First-principles data

ωB97X-D3(BJ) run on gaseous SnMe3(NCO)⁻, doublet, anion of: (isocyanato)trimethyltin finished: θ_max(C–Sn–N) = 166 °